When NiMn15O32 [#166] is calculated with r2SCAN+U, the electron effective mass mn* (density of states) is 2.0 mₑ, the Nc at 300 K is 7.2e+19 cm⁻³, the gap to the next-higher conduction band in the same spin channel is 0.00 eV, the energy of the opposite-spin conduction band minimum above the CBM is 0.19 eV, the effective mass of a hole (m*h) is 8.7 mₑ and the valence band DOS mass is 15 mₑ. When LaTaO3(TeO3) [#2] is calculated with r2SCAN meta-GGA, the electron effective mass mn* (density of states) is 8.9 mₑ, the Nc at 300 K is 6.6e+20 cm⁻³, the energy difference between the first and second conduction bands is 0.07 eV, the effective mass of a hole (m*h) is 9.0 mₑ, the valence band DOS mass is 12 mₑ and the effective valence band density of states (300 K) is 1.1e+21 cm⁻³. We ran r2SCAN+U on Ca2MnO3 [#164] and found that its electron effective mass mn* (density of states) is 1.6 mₑ, its Nc at 300 K is 5e+19 cm⁻³, its gap to the next-higher conduction band in the same spin channel is 0.00 eV, its effective mass of a hole (m*h) is 13 mₑ, its valence band DOS mass is 17 mₑ and its effective valence band density of states (300 K) is 1.7e+21 cm⁻³. We ran r2SCAN+U+rVV10 on Tl2FeSnCl6 [#2] and found that its electron effective mass mn* (density of states) is 3.3 mₑ, its Nc at 300 K is 1.5e+20 cm⁻³, its gap to the next-higher conduction band in the same spin channel is 0.15 eV, its effective mass of a hole (m*h) is 1.6 mₑ, its valence band DOS mass is 1.9 mₑ and its effective valence band density of states (300 K) is 6.6e+19 cm⁻³. We ran r2SCAN meta-GGA on Nd2ZrSe5 [#62] and found that its electron effective mass mn* (density of states) is 0.67 mₑ, its Nc at 300 K is 1.4e+19 cm⁻³, its energy difference between the first and second conduction bands is 0.35 eV, its effective mass of a hole (m*h) is 0.54 mₑ, its valence band DOS mass is 0.53 mₑ and its effective valence band density of states (300 K) is 9.6e+18 cm⁻³. When Ba2Cu2Te4O11Br2 [#2] is calculated with r2SCAN meta-GGA, the electron effective mass mn* (density of states) is 8.4 mₑ, the Nc at 300 K is 6.1e+20 cm⁻³, the gap to the next-higher conduction band in the same spin channel is 0.00 eV, the energy of the opposite-spin conduction band minimum above the CBM is 0.01 eV, the effective mass of a hole (m*h) is 1.6 mₑ and the valence band DOS mass is 2.6 mₑ. When Ba2I3Br [C2/m] is calculated with r2SCAN+rVV10, the electron effective mass mn* (density of states) is 1.2 mₑ, the Nc at 300 K is 3.2e+19 cm⁻³, the energy difference between the first and second conduction bands is 0.31 eV, the effective mass of a hole (m*h) is 4.0 mₑ, the valence band DOS mass is 3.8 mₑ and the effective valence band density of states (300 K) is 1.8e+20 cm⁻³. When Na2MnPuS4 [P2/m] is calculated with r2SCAN meta-GGA, the electron effective mass mn* (density of states) is 20 mₑ, the Nc at 300 K is 2.3e+21 cm⁻³, the gap to the next-higher conduction band in the same spin channel is 0.00 eV, the effective mass of a hole (m*h) is 1.4 mₑ, the valence band DOS mass is 1.6 mₑ and the effective valence band density of states (300 K) is 5.1e+19 cm⁻³. When C15H12Br2N2 [#2] is calculated with r2SCAN+rVV10, the electron effective mass mn* (density of states) is 3.8 mₑ, the Nc at 300 K is 1.9e+20 cm⁻³, the energy difference between the first and second conduction bands is 0.19 eV, the effective mass of a hole (m*h) is 5.6 mₑ, the valence band DOS mass is 4.7 mₑ and the effective valence band density of states (300 K) is 2.5e+20 cm⁻³. We ran r2SCAN+rVV10 on C15H15BrN2O3 [#2] and found that its electron effective mass mn* (density of states) is 6.1 mₑ, its Nc at 300 K is 3.8e+20 cm⁻³, its energy difference between the first and second conduction bands is 0.04 eV, its effective mass of a hole (m*h) is 15 mₑ, its valence band DOS mass is 10 mₑ and its effective valence band density of states (300 K) is 8.1e+20 cm⁻³. We ran r2SCAN+U on Sr2Ni(BO3)2 [#12] and found that its electron effective mass mn* (density of states) is 11 mₑ, its Nc at 300 K is 9e+20 cm⁻³, its gap to the next-higher conduction band in the same spin channel is 0.14 eV, its effective mass of a hole (m*h) is 2.7 mₑ, its valence band DOS mass is 5.4 mₑ and its effective valence band density of states (300 K) is 3.2e+20 cm⁻³. When TlNpSn2Cl8 [#2] is calculated with r2SCAN+rVV10, the electron effective mass mn* (density of states) is 8.1 mₑ, the Nc at 300 K is 5.8e+20 cm⁻³, the gap to the next-higher conduction band in the same spin channel is 0.01 eV, the energy of the opposite-spin conduction band minimum above the CBM is 0.26 eV, the effective mass of a hole (m*h) is 35 mₑ and the valence band DOS mass is 10 mₑ. When C18H10N4 [#15] is calculated with r2SCAN+rVV10, the electron effective mass mn* (density of states) is 3.4 mₑ, the Nc at 300 K is 1.6e+20 cm⁻³, the energy difference between the first and second conduction bands is 0.26 eV, the effective mass of a hole (m*h) is 4.4 mₑ, the valence band DOS mass is 3.8 mₑ and the effective valence band density of states (300 K) is 1.9e+20 cm⁻³. When Cs2AgU2S6 [C2/m] is calculated with r2SCAN+rVV10, the electron effective mass mn* (density of states) is 5.5 mₑ, the Nc at 300 K is 3.2e+20 cm⁻³, the gap to the next-higher conduction band in the same spin channel is 0.00 eV, the energy of the opposite-spin conduction band minimum above the CBM is 0.95 eV, the effective mass of a hole (m*h) is 1.1 mₑ and the valence band DOS mass is 1.6 mₑ. We ran r2SCAN meta-GGA on NdYCu2O4 [#164] and found that its electron effective mass mn* (density of states) is 1.8 mₑ, its Nc at 300 K is 6e+19 cm⁻³, its energy difference between the first and second conduction bands is 0.56 eV, its effective mass of a hole (m*h) is 3.9 mₑ, its valence band DOS mass is 15 mₑ and its effective valence band density of states (300 K) is 1.4e+21 cm⁻³. When IrAs3O9 [#2] is calculated with r2SCAN meta-GGA, the electron effective mass mn* (density of states) is 0.67 mₑ, the Nc at 300 K is 1.4e+19 cm⁻³, the energy difference between the first and second conduction bands is 0.69 eV, the effective mass of a hole (m*h) is 4.5 mₑ, the valence band DOS mass is 7.9 mₑ and the effective valence band density of states (300 K) is 5.6e+20 cm⁻³.